rev-vdW-DF2 predicts that Fe_5 cluster on 1L-MoTe₂ (lowest form found, unreacted with the surface) (remark: the same calculation in r2SCAN+rVV10 missed its lab check; rests on an intact structure that is metastable against reacting with the surface) has an E_frag (3 + 2 atoms, fragments adsorbed) of 0.46 eV.